{"formula": "WLaO4", "sg": "No. 63", "case": "spin-restricted", "xc": "r2SCAN", "crystal density [g/cm3]": 7.75, "cohesive energy [eV per atom]": 6.84, "DOS(EF) [per eV per atom]": 0.222}
{"formula": "rock-salt scandium monoantimonide", "xc": "r2SCAN", "crystal density [g/cm3]": 5.44, "energy relative to the most stable decomposition products [meV atom⁻¹]": -221, "cohesive energy [eV per atom]": 4.39, "DOS(EF) [per eV per atom]": 0.14, "experiment": "cohesive energy 774 kJ/mol (heats of formation)"}
{"formula": "In2Ti2O7", "sg": "Fd-3m", "xc": "r2SCAN", "crystal density [g/cm3]": 5.91, "energy relative to the most stable decomposition products [meV atom⁻¹]": 111, "cohesive energy [eV per atom]": 5.64}
{"formula": "S12A7 (Sr12Al14O33)", "sg": "No. 82", "xc": "r2SCAN", "crystal density [g/cm3]": 3.48, "energy relative to the most stable decomposition products [meV atom⁻¹]": 18, "cohesive energy [eV per atom]": 6.07}
{"formula": "La5Si4", "sg": "No. 62", "xc": "r2SCAN", "crystal density [g/cm3]": 5.25, "energy relative to the most stable decomposition products [meV atom⁻¹]": 9, "cohesive energy [eV per atom]": 5.02, "DOS(EF) [per eV per atom]": 0.35, "experiment": "La5Si4 (P41212): density 5.372 g/cm³ (X-ray)"}
{"formula": "Ti15AuCa16O48", "sg": "No. 1", "xc": "r2SCANh", "crystal density [g/cm3]": 4.26, "energy relative to the most stable decomposition products [meV atom⁻¹]": 54}
{"formula": "CO2TeF6", "sg": "No. 10", "xc": "r2SCAN+rVV10", "crystal density [g/cm3]": 3.42, "energy relative to the most stable decomposition products [meV atom⁻¹]": 8}
{"formula": "Bi7Gd17O36", "sg": "No. 156", "xc": "r2SCAN", "crystal density [g/cm3]": 8.95, "energy relative to the most stable decomposition products [meV atom⁻¹]": 72, "cohesive energy [eV per atom]": 6.07}
{"formula": "K2Rb2OCl2", "sg": "No. 139", "xc": "r2SCAN+rVV10", "crystal density [g/cm3]": 2.65, "energy relative to the most stable decomposition products [meV atom⁻¹]": 23, "cohesive energy [eV per atom]": 3.08}
{"formula": "ReW7CuBa15O40", "sg": "No. 8", "xc": "HSE06", "crystal density [g/cm3]": 7.19}
{"formula": "InZn3LiS5", "sg": "No. 1", "xc": "r2SCAN", "crystal density [g/cm3]": 3.83, "energy relative to the most stable decomposition products [meV atom⁻¹]": 22, "cohesive energy [eV per atom]": 3.34}
{"formula": "WSi2N4", "sg": "No. 194", "xc": "r2SCAN+rVV10", "crystal density [g/cm3]": 6.74, "energy relative to the most stable decomposition products [meV atom⁻¹]": 31, "cohesive energy [eV per atom]": 6.46}
{"formula": "alpha′-digallium trisulfide", "sg": "No. 9", "xc": "r2SCAN", "crystal density [g/cm3]": 3.58, "energy relative to the most stable decomposition products [meV atom⁻¹]": -31, "cohesive energy [eV per atom]": 3.70, "experiment": "density 3.7 g/cm³, cohesive energy 3.92 eV per atom (heats of formation)"}
{"formula": "CdCa16Ba7Br48", "sg": "No. 8", "xc": "r2SCAN0", "crystal density [g/cm3]": 3.48}
{"formula": "tetraphosphorus trisulfide (P4S3)", "sg": "No. 62", "xc": "r2SCAN+rVV10", "crystal density [g/cm3]": 2.15, "energy relative to the most stable decomposition products [meV atom⁻¹]": 4, "cohesive energy [eV per atom]": 3.50, "experiment": "P4S3 (phase not stated): density 2.03 g/cm³ (290 K, orthorhombic)"}
{"formula": "Cd2PbS3", "sg": "No. 31", "xc": "r2SCAN+rVV10", "crystal density [g/cm3]": 5.57, "energy relative to the most stable decomposition products [meV atom⁻¹]": 55, "cohesive energy [eV per atom]": 3.19}
{"formula": "Pt5NiCo3", "sg": "No. 5", "xc": "r2SCAN", "crystal density [g/cm3]": 16.46, "energy relative to the most stable decomposition products [meV atom⁻¹]": 46, "cohesive energy [eV per atom]": 5.35, "DOS(EF) [per eV per atom]": 0.76}
{"formula": "Lu2CrO6", "sg": "Pc", "xc": "r2SCAN", "crystal density [g/cm3]": 7.46, "energy relative to the most stable decomposition products [meV atom⁻¹]": -8, "cohesive energy [eV per atom]": 6.22}
{"formula": "Sc15FeO24", "sg": "No. 148", "xc": "r2SCAN", "crystal density [g/cm3]": 3.92, "energy relative to the most stable decomposition products [meV atom⁻¹]": 10, "cohesive energy [eV per atom]": 7.04}
{"formula": "Al2CuSi4O12", "sg": "No. 5", "xc": "r2SCAN+U+rVV10", "crystal density [g/cm3]": 3.31}
{"formula": "Ta2Cs2Te3S3", "sg": "No. 8", "xc": "r2SCAN+rVV10", "crystal density [g/cm3]": 4.83, "cohesive energy [eV per atom]": 4.36}
{"formula": "B2 cobalt monoaluminide", "case": "spin-restricted", "xc": "r2SCAN", "crystal density [g/cm3]": 6.34, "DOS(EF) [per eV per atom]": 0.306, "experiment": "CoAl (B2, Pm-3m): density 6.14 g/cm³ (from lattice parameters)"}
{"formula": "Nb4V3C6", "sg": "R3", "xc": "r2SCAN", "crystal density [g/cm3]": 6.81, "energy relative to the most stable decomposition products [meV atom⁻¹]": 57, "cohesive energy [eV per atom]": 7.19, "DOS(EF) [per eV per atom]": 0.44}
{"formula": "CsTaWN4", "sg": "R-3m", "xc": "r2SCAN+rVV10", "crystal density [g/cm3]": 6.05, "energy relative to the most stable decomposition products [meV atom⁻¹]": 46, "cohesive energy [eV per atom]": 6.11}